DFT results

CCHCO(ads) → CHC(ads) + CO(ads) on Ru(10-15)
functional: rev-vdW-DF2
remark: not checked against measurements
reaction energy (each species adsorbed separately): -1.08 eV

amorphous HfO2 with 6.7 OH/nm², reaction O-H* + HfI4 → O-HfI3* + HI at a full inhibitor layer of bis(dimethylamino)dimethylsilane (bound by SiMe2(NMe2)2 + H* → SiC4H12N* + C2H7N; 1.7 per nm²), cell footprint 1.19 nm²
functional: optB88-vdW//r²SCAN+rVV10
remark: not checked against measurements; includes a rearrangement of the surface; one patch of a glass that a learned potential made; other bonds change too
reaction energy (from the separated reactants to the separated products): -2.21 eV